First-principles data

According to r2SCAN ΔSCF on r2SCAN+rVV10 geometries, a Fe atom (in C4FeO4; bonded to 4 C, and to O of the surface) of the adsorbed product of the step Fe(CO)5 → Fe(CO)4* + CO on α-cristobalite SiO2(101) with 4.9 single silanols per nm² (coverage 0.61 per nm²) (remark: its lab check passed, but had no case like this; its calibration, in a metal, may not carry over; the product may have lower forms; less sure, as electrons probably drifted into a level that the hole pulls down; less sure for a transition metal in a compound) has a core-level Fe 2p3/2 binding energy (from the vacuum level of the adsorbate-free surface, calibrated to one measured line) of 714.69 eV.